- amorphous SiO2 with 4.1 OH per nm², reaction O-H* + LaCp3 → O-La(C5H5)2* + CpH (LaCp3 = tris(cyclopentadienyl)lanthanum) at a full inhibitor layer of (dimethylamino)trimethylsilane (bound by SiMe3(NMe2) + H* → SiC3H9* + C2H7N; 2.8 per nm²), 1.45 nm² cell: ωB97M-V//r2SCAN+rVV10 (remark: not checked against measurements; one patch of a glass that a learned potential made; the slab has a lower form) reaction energy (from the separated reactants to the separated products) 0.42 eV
- clean ruthenium (0001) surface, reaction Cu(hfac)2 → Cu(hfac)* + hfac* (Cu(hfac)2 = bis(hexafluoroacetylacetonato)copper), supercell area of 1.57 nm²: r2SCAN+rVV10 (remark: an unconfirmed saddle) Bader charge of the reacting Ru atom at the transition state 0.22 e, Bader charge of the reacting Cu atom at the transition state 0.59 e
- bare W(110), reaction Y(MeCp)3 → C18H20Y* + H* (by C-H scission; Y(MeCp)3 = tris(methylcyclopentadienyl)yttrium) at a full inhibitor layer of aniline (bound by aniline → C6H6N* + ½ H2; 2.7 per nm²), 1.48 nm² cell: rev-vdW-DF2//r2SCAN+rVV10 (remark: not checked against measurements; the inhibitors move aside, over an unknown barrier) transition-state energy (relative to the separated reactants) 0.33 eV, activation barrier (from the adsorbed state) 1.22 eV, shift of the transition-state energy by the inhibitor (inhibited less uninhibited surface, each at its best site) 3.54 eV, reaction energy (from the separated reactants to the adsorbed products) -0.33 eV
- non-crystalline HfO<sub>2</sub> with 6.7 surface OH groups per square nanometer, methoxo(methyl)bis(methylcyclopentadienyl)hafnium adsorbed on a full inhibitor layer of ethanol (bound by EtOH + OH* → C2H5O* + H2O; 5.9 per nm²), supercell area of 1.19 nm²: transition-state theory on rev-vdW-DF2//r2SCAN+rVV10 (remark: not checked against measurements; one patch of a glass that a learned potential made; with estimated vibrations) Arrhenius activation energy of molecular desorption (250 °C) 0.60 eV, log10 of the rate constant of molecular desorption in s⁻¹ (150 °C) 11.5, log10 of the rate constant of molecular desorption in s⁻¹ (250 °C) 12.9
- wurtzite CoO(0001) with 5.7 bridging OH per nm² (a model of native cobalt oxide), reaction [C4H9O3P]H* + Ru(EtCp)2 → [C4H9O3P]Ru(EtCp)* + EtCpH (Ru(EtCp)2 = bis(ethylcyclopentadienyl)ruthenium) at a full inhibitor layer of butylphosphonic acid (bound by BuPO3H2 → PC4H10O3* + H*; 2.8 per nm²), 1.40 nm² surface unit cell, gas-phase pressure of 10 Pa: transition-state theory on HSE06-D3(BJ)//r2SCAN+rVV10 (remark: not checked against measurements; an unconfirmed saddle; the product can fall back, so it assumes a further step that takes 1 s; the separated products may be too high; with estimated vibrations) log10 of the net rate per site in s⁻¹, ignoring competing reactions (150 °C) -19.4, log10 of the net rate per site in s⁻¹, ignoring competing reactions (250 °C) -14.9, log10 of the net rate per site in s⁻¹, ignoring competing reactions (350 °C) -12.2
- bare TiN(100), RuO4 adsorbed on a full inhibitor layer of methanesulfonic acid (bound by MeSO3H → CH3SO3* + ½ H2; 5.6 per nm²), 1.78 nm² cell: rev-vdW-DF2//r2SCAN+rVV10 (remark: not checked against measurements; its electronic state is in doubt; the adsorbed precursor is ionized, so this holds only at about one per cell) molecular adsorption energy (negative if bound) -0.60 eV
- clean copper (111) surface, reaction C6H9* + H2 → BuCCH + H* at a full inhibitor layer of 1-hexyne (bound by BuCCH → C6H9* + ½ H2; 6.1 per nm²), 1.48 nm² surface unit cell, gas-phase pressure of 10 Pa: transition-state theory on r2SCAN+rVV10 (remark: this method missed its lab check on layers' densities and losses; a higher saddle may lie on the way; a lower path may exist) log10 of the net rate per site in s⁻¹, ignoring competing reactions (150 °C) -11.9, log10 of the net rate per site in s⁻¹, ignoring competing reactions (250 °C) -9.1, log10 of the net rate per site in s⁻¹, ignoring competing reactions (350 °C) -7.1, log10 of the net rate per site in s⁻¹, ignoring competing reactions (450 °C) -5.7
- bare TiN(100) vs. amorphous SiO<sub>2</sub> (4.1 OH nm⁻²), initial uptake of Mo(CO)6 with no inhibitor, at 10 Pa precursor: transition-state theory on optB88-vdW//r2SCAN+rVV10 (no better than guessing on published processes) (remark: r2SCAN+rVV10 missed its lab check on sticking probabilities; first steps on ideal surfaces, not a film's selectivity; one patch of a glass that a learned potential made; the limits are for a further step that takes 1 s or no time; the slab has a lower form; this approach missed its lab check on selectivity; uptake on TiN(100) may be too high) lower limit of log10 of the uptake rate on TiN(100) over that on SiO2 (350 °C) 3.2, upper limit of log10 of the uptake rate on TiN(100) over that on SiO2 (350 °C) 6.1